With SCAN, we obtain for AgGeZr in I4/mmm a density of states within about 0.2 eV of the Fermi energy of 0.265 states/eV per atom.
Calculations on Ag2BRh4Sc2 in I4/mmm with DFT-HSE06 yield a density of states within about 0.2 eV of the Fermi energy of 0.192 states/eV per atom.
With DFT-r2SCAN, we obtain for PdPt4 in C2/m (pressurized to 12 GPa) a density of states within about 0.2 eV of the Fermi energy of 1.693 states/eV per atom.
With PBEsol+SOC, we obtain for MnPd3Ni4 in I4/mmm a density of states within about 0.2 eV of the Fermi energy of 1.276 states/eV per atom, a largest local spin magnetic moment μ_spin of 3.436 Bohr magnetons and a magnitude of the largest atomic orbital magnetic moment of 0.044 Bohr magnetons.
With DFT-r2SCAN, we obtain for Au5Zn3 in P4/mmm a density of states within about 0.2 eV of the Fermi energy of 0.229 states/eV per atom.
With rMS-RPBEl, we obtain for MgSe3SnZn in P3m1 a density of states within about 0.2 eV of the Fermi energy of 0.034 states/eV per atom.
Calculations on Li4FeAs2 in Immm with DFT-HSE06 yield a density of states within about 0.2 eV of the Fermi energy of 0.232 states/eV per atom, a spin polarization near the Fermi level of -7.24 % and a largest local spin magnetic moment μ_spin of 3.133 Bohr magnetons.
Calculations on C5Mo2Si2Ti in P3m1 with DFT (LDA) yield a density of states within about 0.2 eV of the Fermi energy of 0.577 states/eV per atom.
Calculations on Ni2Se3 in R-3 with DFT (LDA) yield a density of states within about 0.2 eV of the Fermi energy of 0.557 states/eV per atom.
With DFT-r2SCAN, we obtain for SrCuSb2 in P4/nmm (on the lattice of CaCuSb2) a density of states within about 0.2 eV of the Fermi energy of 0.426 states/eV per atom.
With DFT-PBEsol, we obtain for D0a NbPt3 (ε_biax = +1% in the (100) plane, all other strains zero) a density of states within about 0.2 eV of the Fermi energy of 0.609 states/eV per atom, a strain-induced change in total energy of 5.896 meV per atom and an average in-plane stress (tensile positive) of 6.176 GPa.
With DFT (LDA), we obtain for PtSc6Se2 in P-62m (fixed Sc6PtTe2 cell) a density of states within about 0.2 eV of the Fermi energy of 1.354 states/eV per atom.
With DFT (LDA), we obtain for N5Nb4Ti in C2/m a density of states within about 0.2 eV of the Fermi energy of 0.429 states/eV per atom.
Calculations on CoSbTi2 in P21/m (fixed Zr2CoSb cell) with DFT-PBEsol yield a density of states within about 0.2 eV of the Fermi energy of 0.907 states/eV per atom, a modulus of rigidity (Hill average) of 34.86 GPa, an E_Hill of 85.62 GPa, a polycrystalline Poisson's ratio ν (Hill average) of 0.228, a longitudinal acoustic velocity (polycrystalline average) of 4.068 km/s and a S-wave velocity of the polycrystalline material of 2.414 km/s.
With rVV10, we obtain for HfS4Se2Sn2 in C2/m (fixed Sn2PtS4Se2 cell) a density of states within about 0.2 eV of the Fermi energy of 0.138 states/eV per atom.
Calculations on CGeSc6 in P2/m with DFT-PBEsol (remark: doubtful: the average over energy may be far from the value at the Fermi level itself, and can even change the other way) yield a density of states within about 0.2 eV of the Fermi energy of 1.251 states/eV per atom.
Calculations on Fe2MnSi in Fm-3m (under biaxial strain of +3% in the (001) plane) with DFT (LDA) yield a density of states within about 0.2 eV of the Fermi energy of 0.784 states/eV per atom, a mean carrier speed at the Fermi energy of 1.526 10⁵ m/s, a spin polarization near the Fermi level of 88.00 %, a largest local spin magnetic moment μ_spin of 2.252 Bohr magnetons, a strain-induced change in total energy of 10.65 meV per atom and an average in-plane stress (tensile positive) of 7.983 GPa.
With DFT-HSE06, we obtain for C5Nb2Ta3 in Immm a density of states within about 0.2 eV of the Fermi energy of 0.278 states/eV per atom.
With LDA (VWN), we obtain for Ti2Ir in I4/mcm a density of states within about 0.2 eV of the Fermi energy of 1.319 states/eV per atom.
With DFT-HSE06, we obtain for Ge2Mn2U in I4/mmm a density of states within about 0.2 eV of the Fermi energy of 0.317 states/eV per atom, a spin polarization near the Fermi level of -5.59 % and a largest local spin magnetic moment μ_spin of 4.090 Bohr magnetons.
Calculations on SZr2 in P63/mmc (pressurized to 5 GPa) with OFR2 yield a density of states within about 0.2 eV of the Fermi energy of 0.415 states/eV per atom.
With DFT-r2SCAN, we obtain for VW3N5 in Cm (on the lattice of Nb3VN5) a density of states within about 0.2 eV of the Fermi energy of 0.323 states/eV per atom, a spin polarization near the Fermi level of 43.74 % and a largest local spin magnetic moment μ_spin of 1.794 Bohr magnetons.
Calculations on CdNZr3 in Cmcm with DFT (LDA) yield a density of states within about 0.2 eV of the Fermi energy of 0.597 states/eV per atom.
With TASK, we obtain for V5S4 in I4/m a density of states within about 0.2 eV of the Fermi energy of 0.577 states/eV per atom.